Computed values

1T-niobium ditelluride in P-3m1 was studied in HISS, where its mean density of states in a window of roughly ±0.2 eV centred on EF equals 0.477 states/eV per atom and its ⟨vF⟩ equals 6.001 10⁵ m/s.